Simulation summary

Mg2VN3 [Cmc21], (100) surface by r2SCAN -> surface energy 1.38 J/m2
orthorhombic BaMgTe$_2$ [Pnma, no. 62], (100) surface plane by r2SCAN+rVV10 -> surface energy 0.48 J/m2
hexagonal LaIrSn [P$\bar{6}$2m, no. 189], (11$\bar{2}$0) surface plane by r2SCAN -> surface energy 1.14 J/m2
orthorhombic PbSn$_3$O$_8$ [Immm, no. 71], (010) surface plane by r2SCAN -> surface energy 1.10 J/m2
padmaite (BiPdSe), (211) surface plane by r2SCAN+rVV10 -> surface energy 0.87 J/m2
monoclinic SbS$_2$ [P2$_1$, no. 4], (12$\bar{1}$) surface plane by r2SCAN+rVV10 -> surface energy 0.31 J/m2
tetragonal CuInSnSe$_4$ [I$\bar{4}$, no. 82], (100) surface plane by r2SCAN+rVV10 -> surface energy 0.54 J/m2
tetragonal TiSnO$_4$ [I4$_1$md, no. 109], (100) surface plane by r2SCAN+rVV10 -> surface energy 1.06 J/m2
hexagonal CaIn$_2$P$_2$ [P6$_3$/mmc, no. 194], (10$\bar{1}$1) surface plane by r2SCAN+rVV10 (remark: may be polar) -> surface energy 0.99 J/m2
orthorhombic Li$_2$GeSe$_3$ [Cmc2$_1$, no. 36], (100) surface plane by r2SCAN -> surface energy 0.24 J/m2
cubic Lu$_2$Sn$_2$O$_7$ [Fd$\bar{3}$m, no. 227], (110) surface plane by r2SCAN -> surface energy 2.03 J/m2
orthorhombic In$_2$Te$_2$S [Imm2, no. 44], (100) surface plane by r2SCAN+rVV10 -> surface energy 0.45 J/m2
In3AlSb4 [P-43m], (310) surface by r2SCAN+rVV10 (remark: perhaps lowered by a distortion) -> surface energy 0.50 J/m2
hexagonal Nb$_2$Fe$_3$Al [P6$_3$/mmc, no. 194], (10$\bar{1}$1) surface plane by r2SCAN -> surface energy 2.63 J/m2
Fe8Al3 [R-3m], (11-20) surface by r2SCAN -> surface energy 2.16 J/m2
tetragonal Ti$_2$NbBi [P4$_2$/mmc, no. 131], (210) surface plane by r2SCAN -> surface energy 1.44 J/m2
C16 Zr$_2$Ni [I4/mcm, no. 140], (321) surface plane, spin-unpolarized by r2SCAN -> surface energy 1.99 J/m2
rhombohedral Nb$_3$Mo$_3$SnGe [R3, no. 146], (10$\bar{1}$4) surface plane by r2SCAN -> surface energy 2.42 J/m2
cyclododecasulfur (S), (010) surface plane by r2SCAN+rVV10 -> surface energy 0.14 J/m2
BaYCuTe3 [Cmcm], (011) surface by r2SCAN -> surface energy 0.37 J/m2
tetragonal Sr$_2$Cu$_3$O$_4$Cl$_2$ [I4/mmm, no. 139], (105) surface plane by r2SCAN (remark: may be polar) -> surface energy 0.66 J/m2
tetragonal Mn$_2$FeAl$_3$ [P4/mmm, no. 123], (103) surface plane by r2SCAN -> surface energy 1.59 J/m2
defect chalcopyrite HgAl$_2$Te$_4$, (110) surface plane by r2SCAN (remark: may be polar) -> surface energy 0.42 J/m2
orthorhombic SrAgGe$_2$ [Cmcm, no. 63], (111) surface plane by r2SCAN -> surface energy 0.67 J/m2
alpha-Ga$_2$O$_3$ [R$\bar{3}$c, no. 167], (0001) surface plane by r2SCAN -> surface energy 1.23 J/m2
tetragonal V$_8$N [P4$_2$/mnm, no. 136], (100) surface plane by r2SCAN -> surface energy 2.93 J/m2
Ag2HgSnTe2S2 [C2], (11-1) surface by r2SCAN -> surface energy 0.19 J/m2
CuScSnS3 [Cmc21], (001) surface by r2SCAN -> surface energy 0.42 J/m2
In4Sb3As [P-43m], (331) surface by r2SCAN+rVV10 -> surface energy 0.67 J/m2
Zr3Te2 [I4/mmm], (001) surface by r2SCAN+D4 -> surface energy 0.16 J/m2
Ga2GeTe [P-4m2], (112) surface by r2SCAN+rVV10 -> surface energy 0.72 J/m2
monoclinic CuMg$_2$InSe$_4$ [Cm, no. 8], (001) surface plane by r2SCAN -> surface energy 0.43 J/m2